formula; space group; case; functional; net spin on all the C atoms [electrons]; net spin on all the P atoms [electrons]; net spin on all the Si atoms [electrons]
4H-SiC; P63mc; P on Si's site next to interstitial C, 4H polytype, charge +1, spin 1, on the hexagonal site of Si, about Cs symmetry; r2SCAN on HSE06 geometries; 1.66; 0.09; 0.26